DFT results

| compound | symmetry | case | functional | remark | result | measured |
|---|---|---|---|---|---|---|
| wurtzite ZnS | P63mc | W substituting for Zn, 1 in 18 | hybrid DFT (HSE06) | - | calculated largest spacing between adjacent energy levels near the Fermi level 2.322 eV; calculated energy gap between occupied and unoccupied states 0.947 eV | undoped ZnS (2H, P63mc): band gap = 3.91 eV (2 K, gap at Gamma) |
| AgBC4N4 | P-43m | Zr substituting for Ag, 1 in 4 | hybrid DFT (HSE06) | - | calculated largest spacing between adjacent energy levels near the Fermi level 3.647 eV; net spin magnetization integrated over the cell 1 μB; maximum site-projected spin moment 0.529 μB | - |
| trigonal Sc3GaAl2N6 | P3m1 | substitutional P on the N site (site 6 of 6), 1 out of 18 | PBE0 | - | calculated largest spacing between adjacent energy levels near the Fermi level 4.309 eV; calculated energy gap between occupied and unoccupied states 4.309 eV | - |
| RbSn2Cl5 | Fmmm | Sb substituting for Sn, 1 in 8 | hybrid DFT (HSE06) | doubtful | calculated largest spacing between adjacent energy levels near the Fermi level 1.716 eV | - |
| monoclinic Sr2Bi2O2Te3 | C2/m | - | B3LYP | - | calculated largest spacing between adjacent energy levels near the Fermi level 1.777 eV; calculated energy gap between occupied and unoccupied states 1.777 eV | - |
| monoclinic Na2InRhO4 | P2/m | substitutional Mg on the Na site (site 1 of 2), 1 out of 8 | N12 | - | calculated largest spacing between adjacent energy levels near the Fermi level 0.633 eV; calculated energy gap between occupied and unoccupied states 0.633 eV | - |
| ordered HfS1.75Se0.25 | - | neutral vacancy on the S sublattice (site 2 of 7) in a sheet, 36-atom host supercell | HSE12 | - | calculated largest spacing between adjacent energy levels near the Fermi level 1.763 eV; maximum site-projected spin moment 0.138 μB | - |
| bridgmanite (magnesium metasilicate) | Pnma | substitutional In on the Mg site, 1 out of 8 | hybrid DFT (HSE06) | - | calculated largest spacing between adjacent energy levels near the Fermi level 5.097 eV; calculated energy gap between occupied and unoccupied states 1.071 eV; net spin magnetization integrated over the cell 1 μB; maximum site-projected spin moment 0.284 μB | undoped MgSiO3 (enstatite, Pbca): band gap = 8.8 eV (300 K, normal-incidence specular reflectance) |
| SnI2O6F2 | - | substitutional Cl on the O site (site 1 of 3) in a sheet, 1 out of 18 | HISS | - | calculated largest spacing between adjacent energy levels near the Fermi level 2.367 eV; calculated energy gap between occupied and unoccupied states 2.367 eV; net spin magnetization integrated over the cell 1 μB; maximum site-projected spin moment 0.166 μB | - |
| rhombohedral K2TlAsCl6 | R3 | substitutional Sr on the K site (site 1 of 2), 1 out of 6 | hybrid DFT (HSE06) | - | calculated largest spacing between adjacent energy levels near the Fermi level 1.745 eV; calculated energy gap between occupied and unoccupied states 0.846 eV; net spin magnetization integrated over the cell 1 μB; maximum site-projected spin moment 0.430 μB | - |
| orthorhombic Pb2CdSe2Te | Immm | - | hybrid DFT (HSE06) | - | calculated largest spacing between adjacent energy levels near the Fermi level 0.224 eV; calculated energy gap between occupied and unoccupied states 0.224 eV | - |
| wurtzite ZnSe | P63mc | - | B1WC | - | calculated largest spacing between adjacent energy levels near the Fermi level 2.398 eV; calculated energy gap between occupied and unoccupied states 2.398 eV | band gap = 2.8 eV (wurtzite, 300 K, direct) |
| LiCd2AlSe4 | I-4 | neutral Al vacancy, 40-atom cell | PBEsol0 | doubtful: the run may have ended in a false, metastable or unconverged electronic or spin state | calculated largest spacing between adjacent energy levels near the Fermi level 1.265 eV; calculated energy gap between occupied and unoccupied states 0.000 eV; maximum site-projected spin moment 0.220 μB | - |
| monoclinic Be2HgZnS4 | Cm | neutral vacancy on the S sublattice (next to 1 Be, 2 Hg and 1 Zn), 32-atom host supercell | DFT-PBEsol | - | calculated largest spacing between adjacent energy levels near the Fermi level 2.190 eV; calculated energy gap between occupied and unoccupied states 2.190 eV | - |
| monoclinic InGaSTe | Pm | neutral Ga-on-In antisite defect (next to 1 In and 3 S), 32-atom host supercell | DFT-PBEsol | - | calculated largest spacing between adjacent energy levels near the Fermi level 0.851 eV; calculated energy gap between occupied and unoccupied states 0.851 eV | - |
| monoclinic Li2TaO3 | C2/m | - | DFT (r2SCAN) | - | calculated largest spacing between adjacent energy levels near the Fermi level 2.676 eV; calculated energy gap between occupied and unoccupied states 0.663 eV | - |